With HSE06, we obtain for Pb2S2SeSr2Te (space group Pm) a V/N of 30 Å^3/atom.